La1 Mo2 N6 Y1 (Pm, monoclinic) / HSE06 / mixing enthalpy with respect to P21/m YMoN3 and P21/m LaMoN3: 17.57 meV atom⁻¹